We ran HSE06 on r2SCAN geometries on a Zn atom (bonded to 5 O; 3.86 Å from the defect) at an O vacancy (charge +2; the missing O was bonded to 2 In and 1 Zn; nearest metals Zn at 2.0 Å, In at 2.0 Å, In at 2.6 Å, Ga at 3.1 Å and Ga at 3.2 Å) in amorphous InGaZnO4 quenched at 270 K/ps (remark: such values missed their lab check; a learned potential made the glass) and found that its quadrupole coupling C_Q of ⁶⁷Zn is 31.0 MHz.